TS2 (Ga–O bond cleavage, Ga2O3 model cluster GaF2(H2O)-OGa(OH)2(H2O), aqueous HF + H3O⁺ etchant), 3 further explicit waters, etchant at 1 mol/L, its parts already together, a path on which the metal first binds the new group; at this point: H transfer
functional: B3LYP-D4/C-PCM
Ga(central)–O(leaving) bond length: 2.099 Å
magnitude of the imaginary wavenumber: 502 cm⁻¹